Simulation summary

Calculations on In2YCsBr6 in No. 146 with WC yield a lowest optical phonon at the zone centre (negative if imaginary) of 29.41 cm⁻¹.
With HSE03, we obtain for Ba3Ca3Bi2SbH3 in R32 a lowest optical phonon at the zone centre (negative if imaginary) of 37.67 cm⁻¹.
Calculations on MnAl in P4/mmm (at 10 GPa) with DFT-PBEsol yield a lowest optical phonon at the zone centre (negative if imaginary) of 370.3 cm⁻¹.
With DFT-PBEsol, we obtain for Ca3MgO4 in Cmmm (+0.8% uniaxial strain along [001]) a lowest optical phonon at the zone centre (negative if imaginary) of 132.9 cm⁻¹, a mean electronic relative permittivity of 3.799 and a long-wavelength refractive index (mean over directions) of 1.949.